Computed values

Compound	Space group	Method	Result
orthorhombic MnRhPt3	Cmcm	r2SCAN	sizes of spin moments (with spin-orbit coupling, Mn) 3.96 μB; sizes of spin moments (with spin-orbit coupling, Rh) 0.55 μB
rhombohedral Na4Np3ZrS8	R-3m	r2SCAN	sizes of spin moments (with spin-orbit coupling, Np) 3.48 μB; sizes of spin moments (with spin-orbit coupling, Zr) 0.41 μB
monoclinic Hf4Mn2In5	P2/m	r2SCAN	sizes of spin moments (with spin-orbit coupling, Hf) 0.19 μB; sizes of spin moments (with spin-orbit coupling, Mn) 2.81 μB; net spin moment (with spin-orbit coupling) 4.40 μB per formula unit
Gd3Mg2Au3Al	Amm2	r2SCAN	sizes of spin moments (with spin-orbit coupling, Gd) 7.15 μB
Mn5SnCl12	C2/m	r2SCAN+U+rVV10	sizes of spin moments (with spin-orbit coupling, Mn) 4.51 μB; net spin moment (with spin-orbit coupling) 5.00 μB per formula unit
tetragonal Mn2FePt9	P4/mmm	r2SCAN	sizes of spin moments (with spin-orbit coupling, Mn) 4.06 μB; sizes of spin moments (with spin-orbit coupling, Fe) 3.56 μB; sizes of spin moments (with spin-orbit coupling, Pt) 0.27 μB; net spin moment (with spin-orbit coupling) 13.85 μB per formula unit
MnHfCl6	R-3	r2SCAN+U+rVV10	sizes of spin moments (with spin-orbit coupling, Mn) 4.49 μB
triclinic C18H20B2F6MnN12Sb	P-1	r2SCAN+rVV10	sizes of spin moments (with spin-orbit coupling, Mn) 1.61 μB; net spin moment (with spin-orbit coupling) 2.00 μB per formula unit